crystal, space group, system, theory, remark, density of states within about 0.4 eV of the Fermi energy [states/eV per atom]
Zr3Ta2C5, No. 12, "titanium replacing zirconium (Ti_Zr) (site 2 of 2), 1 out of 9", DFT-PBE, doubtful, 0.278